Computed values

vdW-DF-cx run on 1T'-TaTe2 (space group C2/m), Sb substituting for Te (site 3 of 3), 1 in 18 finished: D(E) averaged from about 0.4 eV below to about 0.4 eV above E_F = 0.428 states/eV per atom
rVV10 run on Ga4SeS3 (space group No. 12), free-standing 2D crystal, 2-layer slab finished: cleavage energy E_cl = 0.32 J/m²
r2SCAN+SOC run on WRhPt (space group No. 44), (010) slab, 9.7-Å-thick slab (remark: doubtful: it includes the strain energy of another functional's geometry) finished: surface formation energy = 3.33 J/m²
DFT-r2SCAN run on GaAlPSb (space group No. 10), neutral Ga-on-P antisite, 32-atom host supercell, chemical potentials taken from the elemental phases finished: formation energy E_f = 0.88 eV
MACE-MPA-0 (machine-learned potential) run on AlB3P4 (space group No. 160), P-site N (site 3 of 4), site fraction 1/16 finished: substitution energy = -2.41 eV
DFT-r2SCAN run on Pt2Au3Ag2 (space group C2/m) finished: cell parameter a = 9.639 Å, b = 2.833 Å, cell parameter along the c axis = 8.626 Å, ρ = 16.97 g cm⁻³, average nearest-neighbour interatomic distance = 2.804 Å, conventional unit-cell parameter β = 96.16 deg
DD-r2SCANH run on YScAlN3 (space group P3m1) finished: calculated widest gap in the density of states around E_F = 1.156 eV, calculated ε(lowest unoccupied) − ε(highest occupied) = 1.156 eV
DFT-PBEsol run on MnGaSn, film with its surfaces parallel to the (001) planes, ~12 Å thick, outermost Sn replaced by Ge finished: D(E) averaged from about 0.2 eV below to about 0.2 eV above E_F = 0.762 states/eV per atom, spin polarization P close to the Fermi level = 16.98 %, largest on-site spin moment = 2.755 Bohr magnetons
SOGGA run on Sc2Te (space group No. 139), neutral H at an interstitial site, 30-atom host supercell, Sc-rich regime (remark: doubtful: it includes the strain energy of another functional's geometry) finished: formation energy E_f = -0.91 eV
vdW-DF2 run on Sr2Ca2In2N (space group I41/amd), (110) surface, 9.1 Å film finished: WF = 2.93 eV
vdW-DF2 run on RaMn2O3 (space group No. 12) finished: largest on-site spin moment = 4.165 Bohr magnetons
DFT-PBEsol run on VIn4 (space group No. 229) finished: D(E) averaged from about 0.4 eV below to about 0.4 eV above E_F = 0.764 states/eV per atom, spin polarization P close to the Fermi level = -29.18 %, largest on-site spin moment = 0.777 Bohr magnetons